DFT results

We ran DFT-r2SCAN on AlTiTaO6 (space group P42nm) and found that its in-plane (ab) hole effective mass is 1.7 m_e and its hole effective mass along the c axis is 2.4 m_e.

When FeNbNiRu (space group #47) is calculated with DFT-r2SCAN, the ΔHf is -0.15 eV/atom.